Br4C6O6Ru2 in C2/m, +1.2% shear strain between [100] and [010] / rVV10 (remark: doubtful) / hole mass (harmonic mean over directions): 5.432 m_e